## RuCpEt(CO)2 adsorbed on α-cristobalite SiO2(101) with 4.9 single silanols per nm², coverage 0.61 per nm², intact
HSE06-D3//r²SCAN+rVV10 results
remark: the same calculation in r2SCAN+rVV10 missed its lab check
adsorption energy, defined as E(adsorbate/surface) − E(surface) − E(free adsorbate): -0.84 eV